Simulation summary

enargite-type Cu3SbS4, Zn atom occupying a Cu lattice site (site 1 of 2), 1 of 12 replaced by optPBE-vdW => density of states within about 0.4 eV of the Fermi level 0.350 states/eV per atom
tetragonal Pd9Ag2Sn in P4/mmm, neutral Sn-on-Ag antisite defect, periodic cell with 24 atoms by r2SCAN => mean outward shift of the defect site's first shell of neighbours -0.005 Å, largest shift of a host atom 0.033 Å
orthorhombic AgCu2PS4 in Pmn21, Br atom occupying a S lattice site (site 1 of 3), 1 of 16 replaced by vdW-DF2 (remark: doubtful: it includes the strain energy of another functional's geometry) => substitution energy 0.28 eV
rhombohedral Mn3Fe3Ni in R3m, neutral Fe vacancy (next to 6 Fe, 5 Mn and 3 Ni), 28-atom cell, chemical potentials of the pure elements by r2SCAN (remark: doubtful: the cell may not be fully relaxed) => formation energy 0.66 eV
chalcopyrite AgAlS2 in I-42d by r2SCAN => shear modulus (Hill average) 20.51 GPa, Young's modulus (Hill average) 56.13 GPa, elastic constant C11 92.67 GPa, elastic constant C12 61.57 GPa, elastic constant C13 61.84 GPa, elastic constant C33 83.79 GPa
tetragonal TiNbC2(110) in P4/mmm, 6.6 Å thin film by r2SCAN => theoretical band gap 0.00 eV
trigonal Cd4Zn4S5Te3 in P3m1, Br atom occupying a S lattice site (site 5 of 5), 1 of 15 replaced by r2SCAN => substitution energy 0.88 eV
Ag2MnSiS4 in I-42m by WC (remark: doubtful: it includes the strain energy of another functional's geometry) => formation energy -0.38 eV/atom
hexagonal EuAuAs(11-20) in P63/mmc, 8.8 Å thin film by HISS => ionization energy 3.82 eV
WC-type ZrSe(11-20) in P-6m2, 10.6 Å thin film by LDA => work function 3.78 eV
orthorhombic BaSrZn2O4 in Amm2 by WC => formation energy -2.25 eV/atom
orthorhombic Ru3CoRh2Al6 in Cmmm, neutral Ru vacancy (site 1 of 2), 36-atom cell, chemical potentials of the pure elements by r2SCAN (remark: doubtful) => formation energy 1.90 eV
hexagonal BaCuSi in P-6m2 by LDA => density of states within about 0.4 eV of the Fermi level 0.743 states/eV per atom
tetragonal Rb3Cd2Cl7 in I4/mmm by SevenNet-l3i5 (machine-learned potential) => shear modulus (Hill average) 8.71 GPa, Young's modulus (Hill average) 22.91 GPa, elastic constant C11 38.86 GPa, elastic constant C12 11.07 GPa, elastic constant C13 12.58 GPa, elastic constant C33 34.93 GPa
tetragonal FePt3 in P4/mmm, Zn atom occupying a Fe lattice site, 1 of 8 replaced by PBEsol+DMFT => largest lasting moment of a d shell in the paramagnet 2.870 μB, largest instantaneous moment of a d shell 3.016 μB
rhombohedral MnFeNi2(11-20) in R3m, 3.7 Å thin film by PBEsol => mean distance to the nearest neighbour 2.363 Å, distance between the film's outermost nuclei 2.955 Å, shortest distance between two atoms 2.277 Å